Compound	Symmetry	System	Theory	Remark	Result
vacuum-separated ZrO2 (010) slab containing 6 cation layers and constructed from the monoclinic structure (space group P21/c)	-	bare	r2SCAN+rVV10	not checked against measurements	surface energy σ (mean of both faces) 1.60 J/m2; energy difference E − Em (m: bulk monoclinic P21/c phase) 446.6 meV per cation; absolute electrostatic potential energy difference between the vacuum regions on either side of the slab 0.00 eV
a free-standing (010) film of 6 cation layers cut from monoclinic (P21/c) HfO2	-	with 1 × (3 O replaced by 2 N) on each face per 26 Å² cell	LDA on r2SCAN+rVV10 geometries	not checked against measurements	surface energy σ (mean of both faces, relative to the crystal and free NH3 and H2O at 0 K) 5.41 J/m2; relative energy ΔE with the bulk m-phase (P21/c) and isolated NH3 and H2O at 0 K as reference states 1481.6 meV per cation; ΔE_rxn for the bare film reacting with NH3 to release H2O, per 3 O exchanged for 2 N (negative = exothermic) 6.040 eV; absolute electrostatic potential energy difference between the vacuum regions on either side of the slab 0.00 eV
isolated GeO2(001) slab of 5 cation planes built from the α-PbO2-like Pbcn phase	-	indexed on a 4.3 × 5.3 × 4.8 Å cell, bare	one-shot HSE06 on r2SCAN+rVV10 orbitals and geometries	not checked against measurements	surface energy σ (mean of both faces) 1.20 J/m2; energy difference ΔE relative to the bulk tetragonal rutile (P42/mnm) phase 458.0 meV per cation; E_bulk(parent crystal) − E_bulk(rutile, P42/mnm) 115 meV per cation
(311) cobalt disilicide surface	Fm-3m, no. 225	outer planes as cut: Co/Si/Si/Co at depths of 0.0/0.4/1.2/1.6 Å	optB88-vdW//rev-vdW-DF2	not checked against measurements	surface energy σ (at mid-range chemical potentials) 2.33 J/m2
a free-standing (10-10) film of 8 cation layers cut from wurtzite (P63mc) GaN	-	bare	LDA on r2SCAN+rVV10 geometries	not checked against measurements	surface energy σ (mean of both faces) 1.91 J/m2; energy relative to bulk wurtzite (P63mc) 246.6 meV per cation; absolute electrostatic potential energy difference between the vacuum regions on either side of the slab 0.00 eV
vacuum-separated Hf0.5Zr0.5O2 (101) slab containing 12 cation layers and constructed from the monoclinic structure (space group P21/c)	-	Hf and Zr in alternate planes, bare	r2SCAN+rVV10	not checked against measurements	surface energy σ (mean of both faces) 2.01 J/m2; energy difference E − Em (m: bulk monoclinic P21/c phase) 431.2 meV per cation; absolute electrostatic potential energy difference between the vacuum regions on either side of the slab 0.01 eV
isolated AlN(11-20) slab of 10 cation planes built from the P6_3mc wurtzite phase	-	bare	PBEsol on r2SCAN+rVV10 geometries	not checked against measurements	surface energy σ (mean of both faces) 2.44 J/m2; energy relative to bulk wurtzite (P63mc) 407.3 meV per cation; absolute electrostatic potential energy difference between the vacuum regions on either side of the slab 0.00 eV
TiSi	Pnma	(111) surface, outer planes as cut: Si/Ti/Ti/Si at depths of 0.0/0.3/0.5/0.8 Å, axes: 6.5 × 3.6 × 5.0 Å	RPBE//rev-vdW-DF2	not checked against measurements	surface energy σ 2.04 J/m2
a free-standing (11-20) film of 10 cation layers cut from wurtzite (P63mc) ZnO	-	with 1 × (O replaced by NH) on each face per 29 Å² cell	LDA on r2SCAN+rVV10 geometries	not checked against measurements	surface energy σ (mean of both faces, relative to the crystal and free NH3 and H2O at 0 K) 1.32 J/m2; energy relative to the bulk wurtzite (P63mc) phase and free NH3 and H2O at 0 K 239.8 meV per cation; total-energy change per substitution of NH for O on the bare film, with uptake of NH3 and release of H2O (negative when energetically favoured) 0.184 eV
(11-20) vanadium disilicide surface	P6222, no. 180	outer planes as cut: V2Si2/Si2/VSi2/V2Si4 at depths of 0.0/0.1/1.2/2.3 Å	RPBE//rev-vdW-DF2	not checked against measurements	surface energy σ 1.86 J/m2
free-standing (111)-cut slab of CaF₂-type CeO2 (Fm-3m) containing 5 cation planes	-	with 1 × (O replaced by 2 F) on each face per 51 Å² cell	one-shot HSE06 on r2SCAN+rVV10 orbitals and geometries	not checked against measurements	surface energy σ (mean of both faces, relative to the crystal and free HF and H2O at 0 K) 0.27 J/m2; energy relative to the bulk cubic (fluorite, Fm-3m) phase and free HF and H2O at 0 K 86.2 meV per cation; E(products) − E(reactants) per O replaced by 2 F when the clean slab reacts with HF and liberates H2O -1.695 eV; ionisation energy change ΔIE from the bare film (bulk band-edge reference, two-face average) 1.16 eV
molybdenum	Im-3m, no. 229	(4 3 -1) face, unreconstructed, vicinal to (110)	r2SCAN+rVV10 on rescaled PBEsol geometries	not checked against measurements	surface energy σ 3.56 J/m2
unsupported (101) thin film of I41/amd anatase TiO2 with a thickness of 3 metal-atom layers	-	bare	one-shot HSE06 on r2SCAN+rVV10 orbitals and geometries	not checked against measurements	surface energy σ (mean of both faces) 0.56 J/m2
(10-11) WAl5 surface	P6322, no. 182	outer planes as cut: W/Al/Al/Al at depths of 0.0/0.3/0.6/1.0 Å	rev-vdW-DF2	not checked against measurements	surface energy σ (at mid-range chemical potentials) 2.34 J/m2; surface energy σ (Al-poor limit) 2.33 J/m2; surface energy σ (Al-rich limit) 2.35 J/m2
titanium mononitride	Fm-3m, no. 225	(7 -1 1) face, unreconstructed, vicinal to (100), second lowest-energy edge termination in PBEsol at midway chemical potentials, whose least coordinated atom is Ti with 3 neighbours, with 0.5 fewer N atoms per period than the crystal and its terraces would have	RPBE on rescaled PBEsol geometries	not checked against measurements	surface energy σ (chemical potentials midway between the pure elements' limits) 1.60 J/m2
(110) PdAl surface	P213, no. 198	outer planes as cut: Pd/Pd/AlPd/Al at depths of 0.0/0.3/1.0/1.7 Å	RPBE//rev-vdW-DF2	not checked against measurements	surface energy σ (at mid-range chemical potentials) 1.62 J/m2